DFT results

Calculations on the aqueous conversion of [Fe(CH3N5)(OH)2(H2O)3]⁺ (distorted octahedral, sextet, ligand bound by 1 ring N, protonated at ring N) to [Fe(CH3N5)(OH)2(H2O)2]⁺ (square pyramidal, sextet, ligand bound by 1 ring N, protonated at ring N) (balanced by liquid water; ligand, in any protonation state: 5-aminotetrazolate) with ωB97M-V/SMD//B3LYP-D4 with no outer waters (remark: not checked against measurements) yield a ΔG⦵ at 25 °C of 10.1 kJ mol⁻¹.

Calculations on the reaction SiCl2(g) + Cl* → SiCl3* (insertion in a surface bond) at a surface Si atom on chlorine-terminated Si(001)-2×1 surface, in-plane strain −3.0% (positive = tensile) (2.22 nm² surface cell) with RPBE//r²SCAN+rVV10 (remark: not checked against measurements) yield an activation energy from the adsorbed state of 0.98 eV, a transition-state energy relative to the separated reactants of 1.12 eV, a reverse barrier of 1.13 eV and an overall kinetic barrier (largest cumulative energy climb between any state and a later one) of 1.12 eV.